DFT results

Q: What does r²SCAN ΔSCF on r²SCAN+rVV10 geometries give for a surface Ni atom (bonded to 6 Al and 4 Ni, and to S of the adsorbate; 0.1 Å above the adsorbate-free surface's top heavy atom) beside intact adsorbed BuSH on bare NiAl(110) (coverage 1.08 per nm²) (remark: its lab check passed, but had no case like this)?
A: The Ni 2p3/2 XPS peak position on a Fermi-referenced binding-energy scale calibrated with one measured line is 852.80 eV, the Ni 2p3/2 CLS relative to the substrate component is -0.07 eV, the initial-state part of BE(Ni 2p3/2) − BE(substrate Ni 2p3/2) is 0.07 eV and the final-state (screening) contribution to the Ni 2p3/2 binding energy shift from the substrate line is -0.14 eV.